Calculated properties

Compound & Method & min. optical phonon freq. at Γ (imag. as negative) [cm^-1] \\
\hline
CuAu-ordered GaInP2 & GGA-PBEsol & 78.45 \\